Computed values

compound & symmetry & system & theory & result \\
\hline
monoclinic IN₃Pb & P2₁/m & - & LAK & median energy of optical transitions 5.031 eV \\
K$_{2}$SBr$_{3}$Cl$_{3}$ & No. 42 & - & GGA-PBEsol & median energy of optical transitions 3.703 eV \\
LaCu2BiO2Se2 & Cmm2 & on the lattice of LaCu2BiO2Te2 & GGA-PBEsol & median energy of optical transitions 2.927 eV \\
Si & P43212 & - & GGA-PBEsol & median energy of optical transitions 2.725 eV \\
LiZrPtGa & F-43m & - & HSE06+BSE & median energy of optical transitions 3.345 eV \\
copper aluminum disulfide (CuAlS$_{2}$) & No. 8 & - & HSE06 & median energy of optical transitions 7.108 eV \\
ordered Si$_{1.5}$Ge$_{0.5}$C$_{3}$ & No. 8 & -2.4% [100] uniaxial strain & GGA-PBEsol & median energy of optical transitions 6.812 eV; elastic strain energy 10.07 meV per atom; uniaxial stress (tension positive) -13.75 GPa \\
K2NaYCl6 & R-3 & +3% biaxial strain in the (0001) plane & HSE06+BSE & median energy of optical transitions 8.365 eV \\